First-principles data

- CuCr2O7·2H2O in P2_1/c: r2SCAN+rVV10 effective mass of electrons in the layer plane 14 m0, m_e* (DOS) 9.5 m0, 300 K effective density of conduction-band states N_C 7.3e+20 cm⁻³, CB1–CB2 separation within the CBM spin channel 0.00 eV, energy distance to the bottom of the conduction band of opposite spin 0.50 eV, m_h* 18 m0
- RbMo(SO4)2 in P-3: HSE max abs(m) in Mo atomic spheres 1.79 Bohr magnetons
- Cs2NaGeSb2 in Ibam: r2SCAN+rVV10 interband part of Im ε(ω) at a photon energy of 3 eV 9.7, interband part of Im ε(ω) at a photon energy of 5 eV 7.6
- NdYNBr3 in C2/m: r2SCAN+rVV10 hole density-of-states effective mass 6.7 m0, 300 K effective density of valence-band states N_V 4.4e+20 cm⁻³, valence-band separation E_v1 − E_v2 0.38 eV
- Fr2Cd2Te3 in C2/m: HSE calculated E_g 1.65 eV
- Ba2IrAuN in P4/mmm: r2SCAN+rVV10 per-atom electron population of the occupied N(2p) states 4.2, normalized first moment of the occupied N 2p projected density of states about E_F -4.78 eV
- YMgAg2 in P63/mmc: r²SCAN enthalpy of formation -0.28 eV/atom
- ordered Mg0.5Hg0.5Se in Pmn2_1: r2SCAN+rVV10 average QTAIM atomic volume of Mg 6.9 Å3, average QTAIM atomic volume of Hg 26.8 Å3, average QTAIM atomic volume of Se 38.1 Å3
- KIn2TiBr6 in P-1: r2SCAN+U+rVV10 magnetic moment per atom 0.10 μ_B/atom
- ZrIrPdZn in F-43m: r²SCAN colour parameter L* 71, colour parameter a* 6, b* value 1, chroma in the CIE L*a*b* colour space 6
- MnTaNbO6 in P4_2nm: r2SCAN+U E(VB) − E(VB−1) in the spin channel of the valence-band maximum 0.08 eV
- Rb2ReI4Br2 in C2/m: r2SCAN+rVV10 m_h at 12° to the (100) plane normal 1.4 m0, hole eff. mass (12° from c) 1.6 m0, b-axis hole effective mass 27 m0